Simulation summary

| Formula | Space group | Functional | Result |
|---|---|---|---|
| Li2CoO3 | C2/m, no. 12 | r²SCAN+U | computed E_g^dir 1.56 eV |
| Fe2OCl4 | P-1 | r²SCANh | average volume per atom 26.1 Å³/atom |